{"formula": "Ge2BiSb3Te8", "case": "2D sheet", "xc": "PBE0@PBE", "calculated minimum direct band gap [eV]": 1.401}
{"formula": "In2TeSe", "case": "sheet, +2.25% biaxial strain in its plane", "xc": "PBE", "remark": "without LO-TO splitting", "highest Γ-point phonon frequency [cm-1]": 200}
{"formula": "Mg2GeTiO6", "sg": "P4/mmm", "xc": "PBEsol", "electron effective mass [m₀]": 0.34}
{"formula": "Al4Te2SeS", "sg": "P3m1, no. 156", "xc": "PBE+D3(BJ)", "mean atomic volume [A^3/atom]": 26.6}